[B2GP-PLYP-D3(BJ)//ωB97X-D3(BJ)] GeH₂(NCO)⁻ formation by electron attachment to gas-phase GeH₃(NCO) with loss of a neutral hydrogen atom (remark: not checked against measurements): thermochemical threshold at 0 K = 1.12 eV
[ωB97M-V//ωB97X-D3(BJ)] dipolar dissociation (DD) channel e⁻ + GeCl₂(PH₃) → Cl⁻ + [GeCl(PH₃)]⁺ + e⁻ (gas phase) (remark: not checked against measurements): thermochemical threshold at 0 K = 6.91 eV
[PBE0-D3(BJ)//ωB97X-D3(BJ)] gas-phase ion-pair formation e⁻ + TeMe(NHMe) → Te(NHMe)⁺ + CH3⁻ + e⁻ (remark: not checked against measurements; a ground state's spin is unsure): thermochemical threshold at 0 K = 9.92 eV
[B2GP-PLYP-D3(BJ)//ωB97X-D3(BJ)] the gas-phase dissociative ionization e⁻ + B(SiMe3)Cl2 → B(SiMe3)Cl⁺ + Cl + 2 e⁻ (remark: not checked against measurements): thermochemical threshold at 0 K = 11.30 eV